MgZnO2 (Pmc21) with Sb on 6.25% of the Mg sites (1.3×10²¹ cm⁻³), ordered alloy, periodic array of neutral dopants, at the undoped r2SCAN lattice, site symmetry m, no spin-orbit coupling by r2SCAN (remark: not checked against measurements; another form is close in energy, and other methods may prefer it) => unfolded-band spectral weight at k_F 65 %, contribution of antimony orbitals to the band on the Fermi surface (FS) 14 %, contribution of the replaced host atom to the band at the Fermi surface before doping 0.6 %
orthorhombic Pmc2₁ MgZnO₂ with In at 1.3×10²¹ cm⁻³ on 6.25% of Zn sites, ordered-alloy model without spin-orbit coupling, periodic arrangement of neutral dopant atoms, undoped bulk r2SCAN cell dimensions by TASK on r2SCAN geometries (remark: not checked against measurements) => unfolded-band spectral weight at k_F 69 %, contribution of indium orbitals to the band on the Fermi surface (FS) 22 %, contribution of the replaced host atom to the band at the Fermi surface before doping 2.1 %
crystalline InGaZnO₄ (R3m) containing 7.7×10²⁰ cm⁻³ of substitutional Tl on 6.25% of the Zn positions, layered Ga/Zn ordering, periodically repeated neutral impurities, r2SCAN lattice of the pure host crystal, spin-orbit coupling not included by r2SCAN (remark: not checked against measurements) => unfolded-band spectral weight at k_F 58 %, contribution of thallium orbitals to the band on the Fermi surface (FS) 19 %, contribution of the replaced host atom to the band at the Fermi surface before doping 0.5 %
heavily selenium-doped GaSb (F-43m, 1.1×10²¹ dopant atoms/cm³ on 6.25% of the antimony sites), neutral dopant repeated periodically, cell clamped at the dopant-free r2SCAN+rVV10 lattice, SO coupling ignored by LAK on r2SCAN geometries (remark: not checked against measurements) => unfolded-band spectral weight at k_F 63 %, contribution of selenium orbitals to the band on the Fermi surface (FS) 6.9 %, contribution of the replaced host atom to the band at the Fermi surface before doping 3.3 %